Simulation summary

crystal & symmetry & case & method & remark & ¹⁸¹Ta isotropic hyperfine constant a [MHz] \\
\hline
monoclinic HfO$_{2}$ & P2$_{1}$/c, monoclinic & nearest-neighbor $\mathrm{Ta_{Hf}}$–$\mathrm{Ba_{Hf}}$ pair, charge -2, spin 1/2, about C1 symmetry, nucleus: Ta with 7 O at 1.94 to 2.35 Å, part of the defect and with the most spin & DD-PBE0 on HSE06 geometries & transition-metal guests' couplings missed their lab check; much of the isotropic part may be the PAW potential's error; the PAW potential made test molecules' isotropic parts too large; the orbital term is left out, and may be large; the isotropic part lacks core polarization & -525 \\